Computed values

formula; system; method; remark; result
elementary step CH₂CO* + * → CH₂* + CO* on Ru(10-15); -; optB88-vdW//rev-vdW-DF2; not checked against measurements; ΔE_rxn (species adsorbed separately) -0.43 eV
bare Mo(110); "reaction MoCp2H2 → MoH(C5H5)2* + H* (MoCp2H2 = bis(cyclopentadienyl)dihydridomolybdenum) at a full inhibitor layer of (dimethylamino)trimethylsilane (bound by SiMe3(NMe2) → SiC5H14N* + ½ H2; 2.0 per nm²), less one molecule per cell,, 1.54 nm² cell"; rev-vdW-DF2//r²SCAN+rVV10; not checked against measurements; reaction energy before product desorption, relative to the separated reactants -3.19 eV